Calculated properties

Q: What does DFT-r2SCAN give for rhombohedral SnGe$_4$SSe$_4$ (R3m) (-3% uniaxial strain along [0001])?
A: The lowest optical-branch frequency at the BZ center (negative for an imaginary mode) is 37.88 cm⁻¹.